First-principles data

1. Hf5Zr2N7 (Immm): PET-OMat-S (machine-learned potential) shear modulus (Hill average) 134.1 GPa, Young's modulus (Hill average) 341.0 GPa, Poisson's ratio (Hill average) 0.271